With HSE06, we obtain for perovskite calcium stannate a calculated least direct gap of 4.29 eV and a calculated band gap with spin-orbit coupling of 4.19 eV. When CaSnO3 (Pnma) is measured, the band gap is 4.4 eV (orthorhombic perovskite). Calculations on Hf24Si7CO64 (P-42m) with r2SCAN yield a density of 9.12 g/cm³, an energy above competing phases of 79 meV/atom and a cohesive energy of 7.42 eV/atom. With r2SCAN+U, we obtain for Co7SnB16O32 (C2) an energy of formation of -2.23 eV/atom. With r2SCAN, we obtain for the (010) surface of Sc8Se3S4 (C2/m) an adsorption energy of whole H2 in r2SCAN of -0.20 eV. Calculations on GaNb₈ (#69) with r2SCAN yield a shear modulus of 48 GPa and a Young's modulus of 132 GPa. Calculations on ScCu₈Sr₁₅O₂₄ (#5) with r2SCAN+U yield a density of 5.45 g/cm³ and an energy above competing phases of 35 meV/atom. Calculations on W₂ScAuO₈ (#13) with r2SCAN yield a shear modulus of 29 GPa and a Young's modulus of 82 GPa. With r2SCAN, we obtain for the (10-10) surface of TcFe12 (R-3) a work function of 4.41 eV.